20 µm 4H-B$_{2}$AsP drift layer doped at 7×10¹⁵ cm⁻³ by VASP (mBJ) (remark: an upper limit) → log10 of the tunneling current density at breakdown -20 A/cm²
ThP$_{2}$ (#11), (001)-oriented surface by r²SCAN+rVV10 → E$_{surf}$ 1.02 J m⁻²